crystal	symmetry	system	method	phonon thermal conductivity in the a direction inside one 100 nm grain [W/mK]	lattice thermal conductivity κL of an individual 100 nm crystallite along the b axis [W/mK]	intragrain lattice thermal conductivity along c for a grain size of 100 nm [W/mK]
BaCuV2O7	No. 62	temperature: 600 K	r2SCAN	0.87	2.0	1.6